DFT results

Pd11Ag24Te [Cm]; r²SCAN; shear modulus 35 GPa; Young's modulus 96 GPa
Sr2Ni2BN3 [P4/mmm]; r²SCAN; shear modulus 25 GPa; Young's modulus 69 GPa